Simulation summary

Q: What does DFT (r2SCAN) give for a neutral Ag interstitial in PdAuAg6 in P-6m2 (24-atom cell, from the pure elements)?
A: The ΔEf is 2.77 eV.

Task: estimate the DFT (r2SCAN) result for a neutral Rh vacancy defect in AuRhHf₄ in P4/mmm, No. 123 (24-site supercell, all Δμ = 0 relative to the elemental phases).
Answer: ΔEf 2.64 eV

Task: estimate the r²SCAN+SOC result for a neutral Pt-on-Mg antisite defect in AlPt₄Mg₂Si₃ in P4̄m2, No. 115 (40-site supercell, all Δμ = 0 relative to the elemental phases) (remark: doubtful: it includes the strain energy of another functional's geometry).
Answer: ΔEf 0.88 eV

Q: What does BLYP give for a neutral In vacancy in Rh7In in Fm-3m (32-atom cell, In-rich) (remark: doubtful: it includes the strain energy of another functional's geometry)?
A: The ΔEf is 0.21 eV.

Q: What does hybrid DFT (HSE06) give for a neutral native N interstitial in Al₅ScN₆ in P3m1, No. 156 (48-site supercell, all Δμ = 0 relative to the elemental phases)?
A: The ΔEf is 3.69 eV.

Q: What does r²SCAN+D3(BJ)-ATM give for a neutral Mg vacancy defect in Rh₃Mg₃Ge in R3̄m, No. 166 (28-site supercell, all Δμ = 0 relative to the elemental phases) (remark: doubtful: it includes the strain energy of another functional's geometry)?
A: The ΔEf is 2.63 eV.

Q: What does DFT-PBEsol give for a neutral native Cu interstitial in CuIrB in Fdd2, No. 43 (24-site supercell, all Δμ = 0 relative to the elemental phases)?
A: The ΔEf is 1.28 eV.

Q: What does MACE-MPA-0 (machine-learned potential) give for a neutral C-on-Si antisite defect (site 4 of 4) in TiSi₄C₅ in Cm, No. 8 (30-site supercell, all Δμ = 0 relative to the elemental phases)?
A: The ΔEf is 3.87 eV.

Q: What does rev-vdW-DF2 give for a neutral La vacancy defect in GaIr₃La₂ in R3̄m, No. 166 (24-site supercell, all Δμ = 0 relative to the elemental phases) (remark: doubtful: it includes the strain energy of another functional's geometry)?
A: The ΔEf is 2.31 eV.

Q: What does TM give for a neutral Ga vacancy defect (next to 2 P and 2 Sb) in Ga₈P₅Sb₃ in R3, No. 146 (32-site supercell, all Δμ = 0 relative to the elemental phases) (remark: doubtful: it includes the strain energy of another functional's geometry)?
A: The ΔEf is 1.77 eV.

Task: estimate the rMS-RPBEl result for a neutral Zr vacancy defect (site 5 of 5) in Al₃Zr₁₂Hf in P4/mmm, No. 123 (32-site supercell, all Δμ = 0 relative to the elemental phases) (remark: doubtful: it includes the strain energy of another functional's geometry).
Answer: ΔEf 2.32 eV

Q: What does hybrid DFT (HSE06) give for a neutral Se vacancy defect (site 3 of 3) in Zn₈S₅Se₃ in R3m, No. 160 (48-site supercell, all Δμ = 0 relative to the elemental phases) (remark: doubtful: it includes the strain energy of another functional's geometry)?
A: The ΔEf is 3.49 eV.

Q: What does DFT (r2SCAN) give for a neutral N vacancy (site 4 of 4) in Hf2ZrNbN4 in Pmm2 (32-atom cell, from the pure elements) (remark: doubtful)?
A: The ΔEf is 3.71 eV.

Task: estimate the r²SCAN+rVV10 result for a neutral Rh vacancy defect (4-fold site) in Rh₅FeTi₂B₂ in P4/mbm, No. 127 (40-site supercell, all Δμ = 0 relative to the elemental phases) (remark: doubtful: it includes the strain energy of another functional's geometry).
Answer: ΔEf 1.98 eV

Task: estimate the mBEEF result for the neutral H interstitial in WNbTa₂S₈ in P6̄m2, No. 187 (36-site supercell, all Δμ = 0 relative to the elemental phases) (remark: doubtful: it includes the strain energy of another functional's geometry).
Answer: ΔEf -0.37 eV

Q: What does MACE-MPA-0 (machine-learned potential) give for a neutral K vacancy defect in LiK₂As in Cmcm, No. 63 (32-site supercell, all Δμ = 0 relative to the elemental phases)?
A: The ΔEf is 0.64 eV.